DFT results

1. 21R-silicon carbide (R3m), Se substituting for Si (SeSi) (site 1 of 7), doped with 14.3% selenium: HSE06 hybrid DFT (remark: doubtful) total magnetization of the cell 0.430 μB, maximum spin magnetic moment on a single atom 0.382 μB
2. FrLiWO4 (I-4), neutral Li vacancy (VLi), 28-atom simulation cell: TASK total magnetization of the cell 1.001 μB, maximum spin magnetic moment on a single atom 0.088 μB
3. La2FeAlO6 (C2/m), Si substituting for Al (SiAl), 1 of 4 replaced: r2SCAN meta-GGA (remark: not the ground state) total magnetization of the cell 19 μB, maximum spin magnetic moment on a single atom 3.990 μB
4. wurtzite gallium phosphide, Ni substituting for Ga (NiGa), 1 of 18 replaced: DFT (PBEsol) (remark: doubtful) total magnetization of the cell 0.250 μB, maximum spin magnetic moment on a single atom 0.090 μB
5. Ag6TaNbTe8 (P-4m2), Mn substituting for Ag (site 1 of 3), 1 in 12: DFT (PBEsol) total magnetization of the cell 4 μB, maximum spin magnetic moment on a single atom 3.493 μB
6. antifluorite dimagnesium carbide, W substituting for Mg (WMg), 1 of 32 replaced: DFT-LDA (remark: doubtful: the moment doesn't fit the electron count, so bands are partly filled on this k-mesh) total magnetization of the cell 0.963 μB, maximum spin magnetic moment on a single atom 0.499 μB
7. Sr6PdNi (P-31c), Pt substituting for Pd (PtPd), 1 of 4 replaced: r2SCAN meta-GGA (remark: doubtful) total magnetization of the cell 0.000 μB
8. NaBaScSi2O7 (P21/m), H substituting for O (HO) (site 1 of 5), 1 of 14 replaced: r2SCAN meta-GGA total magnetization of the cell 1 μB, maximum spin magnetic moment on a single atom 0.102 μB